Simulation summary

Calculations on Si-doped Σ3 (111)[1-10] symmetric tilt grain boundary of fcc Cu (solute coverage of one atom per 0.66 nm²) with r2SCAN meta-GGA (remark: only its sign was checked against measurements) yield a change in Griffith work of interfacial separation per solute atom (Rice-Wang, negative if embrittling), solute at the energetically preferred site on either fracture surface of -0.44 eV and a W_sep(segregated) − W_sep(clean), solute at the lowest-energy site on either fracture surface of -0.11 J/m².

With DFT (PBEsol), we obtain for N at the Σ11 (113)[1-10] symmetric tilt grain boundary of fcc Rh (solute coverage of one atom per 0.84 nm²) (remark: only its sign in r2SCAN was checked against measurements) a change in Griffith work of interfacial separation per solute atom (Rice-Wang, negative if embrittling), solute at the energetically preferred site on either fracture surface of -1.82 eV.

Calculations on interfacial Ti at coincident Ru(0001)/w-AlN(000-1) (N-terminated) (one solute atom per 0.76 nm², with AlN strained 0.5% and 0.5% to fit a 4:3 surface-cell match at 30° rotation) with RPBE (remark: the same calculation in r2SCAN missed its lab check; an idealized interface, with no sites tried inside the AlN) yield a ΔW_sep per solute atom (Rice-Wang), solute on the Ru fracture surface, negative for embrittlement of 1.21 eV.

Calculations on Ti substituting for Cu at the (101)[010] symmetric tilt grain boundary in θ-CuAl2 (one solute atom per 0.92 nm²) with r2SCAN meta-GGA (remark: not checked against measurements; a lower structure of the clean boundary exists) yield a change in Griffith work of interfacial separation per solute atom (Rice-Wang, negative if embrittling), solute at the energetically preferred site on either fracture surface of -0.17 eV, a W_sep(segregated) − W_sep(clean), solute at the lowest-energy site on either fracture surface of -0.03 J/m² and a surface binding energy of the solute with respect to a substitutional site in bulk CuAl2, most stable site on either fracture surface, negative for binding of -0.59 eV.